[HSE06 hybrid DFT] 4H-SiC, complex formed by substitutional vanadium on the Si site and substitutional As on the Si site, most stable configuration of each charge state (remark: not checked against measurements): change in formation energy at a hydrostatic volume change of -1.5% (charge +1, Fermi level at the valence band top) = 122 meV, change in formation energy at a hydrostatic volume change of +1.5% (charge +1, Fermi level at the valence band top) = -119 meV, change in formation energy at -2% biaxial strain in the (001) plane (charge +1, Fermi level at the valence band top) = 414 meV, change in formation energy at +2% biaxial strain in the (001) plane (charge +1, Fermi level at the valence band top) = -260 meV, change in formation energy at -1% strain under uniaxial stress along [100] in the most favourable orientation (charge +1, Fermi level at the valence band top) = 122 meV, change in formation energy at +1% strain under uniaxial stress along [100] in the most favourable orientation (charge +1, Fermi level at the valence band top) = -47 meV